According to DFT-PBEsol, P GB diffusion in fcc Rh (along the Σ3(111)[1-10] STGB) (remark: the same calculation in r2SCAN missed its lab check) has a P–V pair migration energy along [1-10] (Rh sites) of 0.76 eV, a P–V pair migration energy along [11-2] (Rh sites) of 0.76 eV, a migration energy of the P interstitial or interstitialcy along [1-10] of 1.56 eV and a migration energy of the P interstitial or interstitialcy along [11-2] of 1.56 eV.